Q: What does LAK ΔSCF on r²SCAN geometries give for an O atom (neighbours Ga at 1.86 Å (which has 4 O), Ga at 1.88 Å (4 O), In at 2.20 Å (5 O); 2.41 Å from the defect) at an O vacancy (charge +2; the missing O was bonded to 2 Ga and 1 Zn; nearest metals Ga at 1.6 Å, Zn at 1.9 Å, Zn at 2.5 Å, Ga at 2.8 Å and Zn at 3.1 Å) in InGaZnO4 in the amorphous state (remark: not checked against measurements; a learned potential made the glass; includes a lasting rearrangement of the glass; without the cell's charged background, about 0.2 eV higher per unit of positive charge)?
A: The ΔBE(O 1s) relative to the O mean in the defect-free film is 0.52 eV.